Q: What does DFT-r2SCAN give for the (001) surface of Nb3VMo3Ru (Pmmm)?
A: The surface energy is 2.80 J/m².

Q: What does DFT-r2SCAN give for HgCdO$_{2}$(11$\bar{1}$) surface (C2/m, No. 12)?
A: The surface energy is 0.42 J/m².

Q: What does DFT-r2SCAN give for Mg$_{2}$IrCu$_{3}$(21$\bar{3}$1) surface (R$\bar{3}$m, No. 166)?
A: The surface energy is 1.59 J/m².

Q: What does DFT-r2SCAN give for Fe$_{2}$Co$_{2}$Ge(01$\bar{1}$5) surface (R$\bar{3}$m, No. 166)?
A: The surface energy is 1.98 J/m².

Task: estimate the DFT-r2SCAN result for Cu$_{6}$Ge(01$\bar{1}$2) surface (R$\bar{3}$m, No. 166).
Answer: surface energy 1.47 J/m²

Q: What does DFT-r2SCAN give for the (31-1) surface of Zn16GeSi16Sb31 (C2)?
A: The surface energy is 0.67 J/m².

Q: What does r²SCAN+rVV10 give for K$_{2}$Ca$_{2}$(CO$_{3}$)$_{3}$(12$\bar{3}$2) surface (R3, No. 146)?
A: The surface energy is 0.68 J/m².

Q: What does DFT-r2SCAN give for Er$_{2}$Rh$_{3}$Ga$_{5}$(130) surface (Ibam, No. 72)?
A: The surface energy is 1.56 J/m².

Q: What does DFT-r2SCAN give for the (221) surface of L12 Fe3Ni (Pm-3m)?
A: The surface energy is 2.39 J/m².

Task: estimate the DFT-r2SCAN result for Ce$_{2}$Pd$_{9}$Sb$_{3}$(001) surface (Cmcm, No. 63).
Answer: surface energy 1.18 J/m²

Task: estimate the r²SCAN+rVV10 result for the (101) surface of Ba4Si2Te5Se3 (P1).
Answer: surface energy 0.37 J/m²

Q: What does DFT-r2SCAN give for CaRuO$_{4}$(001) surface (P$\bar{1}$, No. 2)?
A: The surface energy is 0.48 J/m².

Q: What does DFT-r2SCAN give for the (01-12) surface of Zr2AuZn16 (R3m)?
A: The surface energy is 1.31 J/m².

Q: What does DFT-r2SCAN give for AcCu$_{2}$Zn$_{9}$(211) surface (I4$_{1}$/amd, No. 141)?
A: The surface energy is 1.32 J/m².

Q: What does DFT-r2SCAN give for Pt$_{2}$MnSi(110) surface (Cmcm, No. 63)?
A: The surface energy is 1.52 J/m².

Q: What does r²SCAN+D4 give for TiTeSe(0001) surface (P3m1, No. 156)?
A: The surface energy is 0.14 J/m².

Task: estimate the DFT-r2SCAN result for Li$_{3}$PdCu$_{3}$(001) surface (I4mm, No. 107).
Answer: surface energy 0.36 J/m²

Q: What does DFT-r2SCAN give for Ca$_{7}$AlRu$_{16}$O$_{48}$(11$\bar{1}$) surface (Cm, No. 8)?
A: The surface energy is 0.90 J/m².

Q: What does DFT-r2SCAN give for Ca$_{2}$RhZn$_{3}$(01$\bar{1}$2) surface (R$\bar{3}$m, No. 166)?
A: The surface energy is 0.91 J/m².

Task: estimate the DFT-r2SCAN result for ScPd(211) surface (Pm$\bar{3}$m, No. 221).
Answer: surface energy 1.45 J/m²

Task: estimate the DFT-r2SCAN result for ScAl$_{7}$Ti$_{8}$N$_{16}$(132) surface (P$\bar{1}$, No. 2).
Answer: surface energy 1.50 J/m²

Task: estimate the RPBE result for CuSn$_{2}$As$_{3}$(13$\bar{1}$) surface (Cc, No. 9).
Answer: surface energy 0.43 J/m²

Task: estimate the DFT-r2SCAN result for the (102) surface of Hf3Mn2Ga6 (Pmmn).
Answer: surface energy 1.60 J/m²

Q: What does DFT-r2SCAN give for FeCo$_{2}$B(101) surface (Pnma, No. 62)?
A: The surface energy is 2.69 J/m².

Q: What does r²SCAN+rVV10 give for Ag$_{2}$GaBS$_{4}$(110) surface (I$\bar{4}$, No. 82)?
A: The surface energy is 0.88 J/m².

Task: estimate the DFT-r2SCAN result for the (001) surface of Sr2MnSi2O7 (P-421m).
Answer: surface energy 1.11 J/m²

Task: estimate the DFT-r2SCAN result for PtTa$_{11}$N$_{12}$(11$\bar{2}$0) surface (R32, No. 155).
Answer: surface energy 2.23 J/m²

Task: estimate the DFT-PBEsol result for the (210) surface of Ti3Cu2O (P4132).
Answer: surface energy 2.25 J/m²

Task: estimate the r²SCAN+U result for Zn$_{5}$O$_{2}$(AsO$_{4}$)$_{2}$(110) surface (P$\bar{1}$, No. 2).
Answer: surface energy 0.62 J/m²

Task: estimate the DFT-r2SCAN result for Cu$_{2}$BeGeS$_{4}$(112) surface (I$\bar{4}$2m, No. 121) (remark: may be polar).
Answer: surface energy 0.55 J/m²

Task: estimate the r²SCAN+rVV10 result for the Cu2HgSnTe4(123) surface (No. 82).
Answer: surface energy 0.47 J/m²

Q: What does r²SCAN+rVV10 give for the (102) surface of Zn2SnSiAs4 (I-4)?
A: The surface energy is 0.88 J/m².